Formula, Space group, Functional, Chroma C*, Yellowness b*, Least plasma energy over polarisations [eV], Ratio of the second-greatest to the greatest of the three principal plasma energies, Plasmonic quality −ε1/ε2 at 800 nm, Contrast of the reflectance between polarisations at 800 nm [points]
Ca4TlPb3, P4/mmm, r2SCAN, 27, 27, 6.13, 1, 2.66, 0